Simulation summary

[HSE06] Ta₃In (P4/mmm): near-Fermi-level density of states (DOS, window half-width ≈ 0.2 eV) = 0.425 states/eV per atom, Fermi velocity averaged over the Fermi surface = 4.365 10⁵ m/s, Voigt–Reuss–Hill shear modulus = 86.96 GPa, Young's modulus (Voigt–Reuss–Hill average) = 223.0 GPa, stiffness matrix element C11 = 263.5 GPa, stiffness matrix element C12 = 147.2 GPa
[PBEsol] ZrNb2Al (P4/mmm) (remark: without LO-TO splitting): maximum zone-center phonon frequency (no LO-TO splitting) = 306 cm-1
[vdW-DF-cx] Cs₂SeS₂ (Cmc2₁): enthalpy of formation = -0.97 eV per atom
[r2SCAN] LaPtN (P4₂/mmc): enthalpy of formation = -1.04 eV per atom
[LDA] MgScPtAu (F4̄3m): bulk elastic modulus = 136 GPa
[PBEsol] Bi₂Se₅ (Fdd2): enthalpy of formation = -0.12 eV per atom
[r2SCAN] Si2GeO6 (Cc): calculated bandgap = 5.61 eV
[DD-r2SCANH] Mg₂CdS₃ (Cc): calculated bandgap = 4.50 eV
[HSE06] ordered Zr₀.₅Ti₀.₅Zn₂ (F4̄3m): atomic volume = 16.1 Å^3/atom
[SOGGA11] Rh₂ZnAl (Fm3̄m), under uniaxial strain of -1% in the [001] direction: lowest zone-center optical phonon frequency (negative if imaginary) = 178.3 cm-1
[revTPSS] Cs₂CaS₂ (Ibam) (remark: doubtful: it includes the strain energy of another functional's geometry): enthalpy of formation = -1.51 eV per atom
[r2SCAN] Cd₃HgSTe₃ (P3m1), under uniaxial strain of -0.5% in the [112̄0] direction: energy difference ΔE with respect to the unstrained lattice = 0.101 meV/atom, uniaxial tensile stress (negative in compression) = -0.198 GPa
[LDA] CsKTeBr₄I₂ (I4̄m2) (remark: doubtful: it includes the strain energy of another functional's geometry): mixing energy relative to Cs₂TeBr₄I₂ and K₂TeBr₄I₂ in the I4/mmm structure = 2.565 meV/atom
[r2SCAN+rVV10] In₃GaTe₂Se₂ (R3m), applied [11̄00]–[112̄0] shear of +1.5%: calculated lowest direct bandgap = 0.304 eV
[r2SCAN] BaSrSe₂O₆ (R3̄): hole effective mass (harmonic mean over directions) = 2.276 m_e
[LDA] Si₂SeO₃ (C2): calculated bandgap = 3.62 eV